DFT results

formula & case & functional & remark & substitutional lithium energy relative to the most stable lithium state there [eV] & substitutional lithium–rhodium vacancy pair energy relative to the most stable lithium state there [eV] & E(Li interstitial or interstitialcy) − E(most stable Li state there) [eV] \\
\hline
Li diffusion along the coincidence interface between Rh (111) and the Al-terminated (0001) face of α-Al$_2$O$_3$ & domain-matched at 3:1 surface unit cells, 30° twist, Al$_2$O$_3$ carrying strains of -2.2% and -2.2% & DFT-r2SCAN & this method missed its lab check; an idealized interface; the cell's two interfaces act on each other across the thin layer & 0.34 & 0.62 & 0.00 \\